DFT results

| formula | space group | experiment | theory | long-wavelength limit of the optical refractive index n$_{∞}$ | high-frequency dielectric constant | RI at 589 nm | long-wavelength birefringence | Δn(589 nm) | photon energy at which the direct absorption coefficient reaches 1 μm⁻¹ [eV] |
|---|---|---|---|---|---|---|---|---|---|
| wurtzite boron phosphide | P6$_{3}$mc, No. 186 | BP (F-43m): refractive index = 3.32 (at 488 nm, 298 K, Brewster angle); BP (zincblende, F-43m): electronic permittivity = 8.6 | r2SCAN shifted to the HSE06 gap | 2.83 | 8.01 | 2.95 | 0.066 | 0.083 | 3.84 |